{"compound": "As4 Cd3 O14 Zn1", "space_group": "#1", "method": "LDA", "remark": "doubtful: it includes the strain energy of another functional's geometry", "energy of mixing from Zn2As2O7 and Cd2As2O7 in the P-1 structure [meV/atom]": -5.847}
{"compound": "As4 Cd1 O14 Zn3", "space_group": "#1", "method": "HSE06", "remark": "doubtful: it includes the strain energy of another functional's geometry", "energy of mixing from Zn2As2O7 and Cd2As2O7 in the P-1 structure [meV/atom]": 4.603}
{"compound": "As2 Cd1 O7 Zn1", "space_group": "#1", "method": "MACE-MPA-0 (machine-learned potential)", "remark": "doubtful: the cell and its end members may not have kept one structure", "energy of mixing from Zn2As2O7 and Cd2As2O7 in the P-1 structure [meV/atom]": 0.003}